DFT results

compound & space group & case & theory & remark & result \\
\hline
Co$_{4}$Pt$_{3}$Ni(010) slab & Immm & 9.3 Å thick film & hybrid DFT (HSE06) & doubtful: the cells may be in different spin or electronic states, so their differences needn't come from the stated change & electronic density of states near the Fermi level (within about 0.2 eV) 0.262 states/eV per atom; spin polarization around the Fermi energy -2.54 %; maximum spin magnetic moment on a single atom 2.388 μ_B \\
Ta$_{4}$FeCo(100) slab & I422 & 9.0 Å thick film & HISS & doubtful: the k-mesh, or the interpolation on it, may be too coarse & electronic density of states near the Fermi level (within about 0.2 eV) 0.522 states/eV per atom \\
TaNb$_{2}$Mo$_{5}$(100) slab & I4/mmm & 4.5 Å thick film & DFT (LDA) & doubtful & electronic density of states near the Fermi level (within about 0.2 eV) 1.330 states/eV per atom \\
Ti3N & R-3c & - & vdW-DF3-opt1 & - & electronic density of states near the Fermi level (within about 0.2 eV) 0.826 states/eV per atom \\
Zr5RuCo4 & P4/mmm & (110) surface, 4.5 Å film & DFT (r2SCAN) & - & electronic density of states near the Fermi level (within about 0.2 eV) 0.847 states/eV per atom; maximum spin magnetic moment on a single atom 1.049 μ_B \\
CaRuB & P4/nmm & - & DFT (PBEsol) & - & electronic density of states near the Fermi level (within about 0.2 eV) 0.569 states/eV per atom; arithmetic mean of the Voigt and Reuss shear moduli 29.73 GPa; isotropic Young's modulus in the Voigt–Reuss–Hill (VRH) scheme 72.30 GPa; elastic modulus C$_{11}$ 166.2 GPa; elastic modulus C$_{12}$ 42.44 GPa; elastic modulus C$_{13}$ 7.05 GPa \\
RhBi$_{4}$(110) slab & P4/nbm & 19.9 Å thick film & hybrid DFT (HSE06) & doubtful & electronic density of states near the Fermi level (within about 0.2 eV) 0.404 states/eV per atom \\
Mn3Au4 & I4/mmm & (110) surface, 11.7 Å film & DFT (r2SCAN) & not the ground state & electronic density of states near the Fermi level (within about 0.2 eV) 0.445 states/eV per atom; spin polarization around the Fermi energy -25.09 %; maximum spin magnetic moment on a single atom 4.403 μ_B \\
Mg$_{2}$Y(001) slab & I4$_{1}$/amd & 13.8 Å thick film & DFT (PBEsol) & - & electronic density of states near the Fermi level (within about 0.2 eV) 1.154 states/eV per atom \\
BaTeSe(100) slab & Imm2 & 8.7 Å thick film & DFT (r2SCAN) & - & electronic density of states near the Fermi level (within about 0.2 eV) 0.207 states/eV per atom \\
Hf$_{2}$NbC$_{3}$(10$\bar{1}$0) slab & P$\bar{3}$m1 & 11.1 Å thick film & vdW-DF3-opt2 & - & electronic density of states near the Fermi level (within about 0.2 eV) 0.322 states/eV per atom \\
MoPd$_{5}$ & Cmmm & - & hybrid DFT (HSE06) & - & electronic density of states near the Fermi level (within about 0.2 eV) 0.554 states/eV per atom \\
Ca$_{2}$LaRh & Cmcm & - & hybrid DFT (HSE06) & - & electronic density of states near the Fermi level (within about 0.2 eV) 0.500 states/eV per atom \\
Ta$_{2}$Nb$_{4}$CN$_{5}$(100) slab & C2/m & 5.6 Å thick film & DFT (r2SCAN) & - & electronic density of states near the Fermi level (within about 0.2 eV) 0.423 states/eV per atom \\
La2ZnSi & P21/m & - & DFT (r2SCAN) & - & electronic density of states near the Fermi level (within about 0.2 eV) 0.745 states/eV per atom \\
Fe$_{2}$Al(101) slab & I4/mmm & 13.6 Å thick film & N12 & - & electronic density of states near the Fermi level (within about 0.2 eV) 0.786 states/eV per atom; spin polarization around the Fermi energy -33.17 %; maximum spin magnetic moment on a single atom 2.500 μ_B \\
Ti$_{2}$Fe & I4/mmm & - & DFT (LDA) & - & electronic density of states near the Fermi level (within about 0.2 eV) 1.201 states/eV per atom; mean Fermi velocity ⟨v$_{F}$⟩ 2.402 10⁵ m/s \\
MgNiIn & Pnma & (100) surface, 17.0 Å film & hybrid DFT (HSE06) & - & electronic density of states near the Fermi level (within about 0.2 eV) 0.430 states/eV per atom \\
Sc6IrCo5 & Cmmm & (010) surface, 19.7 Å film & r2SCAN+rVV10 & - & electronic density of states near the Fermi level (within about 0.2 eV) 0.475 states/eV per atom; maximum spin magnetic moment on a single atom 1.480 μ_B \\
TiTaPtAl$_{3}$(010) slab & Amm2 & 11.6 Å thick film & DFT (r2SCAN) & - & electronic density of states near the Fermi level (within about 0.2 eV) 0.547 states/eV per atom \\
MgLa$_{2}$Zn(110) slab & P4/mmm & 5.3 Å thick film & r2SCAN+SOC & - & electronic density of states near the Fermi level (within about 0.2 eV) 0.838 states/eV per atom \\
TaRuRhGa(100) slab & I$\bar{4}$m2 & 6.2 Å thick film & DFT (r2SCAN) & - & electronic density of states near the Fermi level (within about 0.2 eV) 0.870 states/eV per atom \\
VWTaC3 & P3m1 & (11-20) surface, 7.6 Å film & hybrid DFT (HSE06) & - & electronic density of states near the Fermi level (within about 0.2 eV) 0.305 states/eV per atom \\
TiPt & - & (110) film, about 8 Å thick, with Ni for the outermost Pt & DFT (r2SCAN) & - & electronic density of states near the Fermi level (within about 0.2 eV) 0.755 states/eV per atom \\